* the reaction MoO(CH2CHCHCH2)* → MoO* + CH2CHCHCH2* on Mo(110): optB88-vdW//rev-vdW-DF2 (remark: this method puts whole depositions too far uphill; close to its periodic image, so may depend on the cell's size) reaction energy (each species adsorbed separately) 0.48 eV
* [IrCl₂(H₂O)₄]2+ cation in aqueous media, spin-1/2 octahedral complex: ωB97M-V/SMD//B3LYP-D4 with no outer waters HOMO energy -10.976 eV, LUMO energy (may be a diffuse state) -3.871 eV, continuum solvation energy -1016.8 kJ/mol, dipole moment (about the center of mass) 14.11 D
* reaction CF₃CHF(g) + e⁻ → CF₃CF⁻(g) + H(g), parent molecule: 1,2,2,2-tetrafluoroethyl radical: ωB97M-V//ωB97X-D3(BJ) (remark: not checked against measurements) thermochemical threshold energy at 0 K 2.25 eV
* reaction Ir(Me-amd)* + H* → Ir* + HMe-amd* on Ir(111), HMe-amd: N,N'-dimethylacetamidine, Me-amd: N,N'-dimethylacetamidinate: r2SCAN+rVV10//rev-vdW-DF2 (remark: the same calculation in rev-vdW-DF2 missed its lab check; the saddle is only one stage's, and another may be higher; DFT didn't follow the whole path) activation barrier from the separately adsorbed reactants 1.28 eV
* titanium monosilicide (TiSi) (No. 62), Ge_Ti defect: r2SCAN + defect scattering theory (remark: not checked against measurements; only the initial slope, as a whole at.% may add far less) residual resistivity in the dilute limit (averaged over directions) 71.9 μΩ cm per at.%, residual resistivity in the dilute limit (along a) 74.5 μΩ cm per at.%, residual resistivity in the dilute limit (along b) 71.7 μΩ cm per at.%, residual resistivity in the dilute limit (along c) 69.4 μΩ cm per at.%
* Si-O bond breaking by F⁻(aq) in SiO₂ modeled as a Si(OSiH₃)₂Cl-OSiH₃ cluster, 1 M etchant, 3 more waters treated explicitly, associative channel: ωB97M-V/C-PCM//B3LYP-D4 (remark: this method missed its lab check; the change with temperature is unreliable; a lower path may exist) log10 of the Eyring rate per bond in s⁻¹ (80 °C, 1 mol/L of etchant) -2.1
* zincblende GaN containing substitutional Mg (4.17 at.%, cation basis) and O (4.17 at.%, anion basis), stress-free, Ga₄₆Mg₂N₄₆O₂ SQS supercell, one configuration: HSE06 on r2SCAN+rVV10 geometries (remark: not checked against measurements) highest filled level relative to the wurtzite phase's (aligned at the anions) 0.02 eV, lowest empty level relative to the wurtzite phase's (aligned at the anions) -0.18 eV
* a-In–Ga–Zn–O with cation ratio In:Ga:Zn = 2:2:1, H atom (neighbours Ga at 1.58 Å (which has 3 O); nearest O at 2.57 and 2.71 Å) at interstitial H (charge -1; as H on metal; nearest metals Ga at 1.6 Å, In at 2.5 Å, Zn at 3.3 Å, Zn at 3.3 Å and In at 3.3 Å): HSE06 on r2SCAN geometries (remark: such values missed their lab check, which had only other elements; a learned potential made the glass; usually not the lowest form at this charge) quadrupole coupling C_Q of ²H 0.078 MHz, field-gradient asymmetry η 0.04
* aqueous [Bi(C6H5N3)(OH)(H2O)6]²⁺, distorted dodecahedral, singlet, ligand bound by 1 ring N, protonated at ring N; ligand, in any protonation state: benzotriazole: ωB97M-V/SMD//B3LYP-D4 with no outer waters Wiberg bond order from Bi to the ligand's ring N 0.14, Wiberg bond order from Bi to hydroxide 0.66, lowest Wiberg bond order from Bi to water 0.08, highest Wiberg bond order from Bi to water 0.24
* dissociation of SiI₃N(C(CH₃)(NCH(CH₃)₂))(CH(CH₃)₂)* into SiI₂N(C(CH₃)(NCH(CH₃)₂))(CH(CH₃)₂)* and I* on the Si-terminated CoSi₂(111) surface: harmonic transition-state theory on optB88-vdW//rev-vdW-DF2 (remark: the same calculation in rev-vdW-DF2 missed its lab check on barriers; a lower, chelated state may have been missed) log10 of the forward rate constant in s⁻¹ (200 °C) 9.3, log10 of the forward rate constant in s⁻¹ (300 °C) 10.0, log10 of the forward rate constant in s⁻¹ (400 °C) 10.4
* gaseous SiCl2(NiPr2), name: dichloro(diisopropylamido)silicon: ωB97M-V without VV10//ωB97X-D3(BJ) (remark: not checked against measurements) mean static electronic polarizability 20.7 Å³
* gas-phase protolysis Rh(CH2CHCHCH2)Cp + HCOOH → Rh(CH2CHCHCH2)(HCOO) + CpH: PBE0-D3(BJ)//ωB97X-D3(BJ) (remark: the same calculation in ωB97M-V missed its lab check on activation energies; the saddle lies below the separated products) activation enthalpy at 298 K (from separated reactants, singlet path) 103.6 kJ/mol